W3ZrFr2O12 [C2, No. 5], point defect Pm_Zr
functional: r2SCAN with HSE06 band edges
remark: 4f levels left out
transition level above valence band (+2/+1): 1.26 eV
transition level below conduction band (+2/+1): 3.13 eV
transition level above valence band (+1/-1): 1.30 eV
transition level below conduction band (+1/-1): 3.08 eV